DFT results

According to ωB97M-V/SMD//B3LYP-D4 with no outer waters, AgI₃²⁻ (aq) (trigonal planar, singlet) has a Wiberg bond order from Ag to I of 0.26.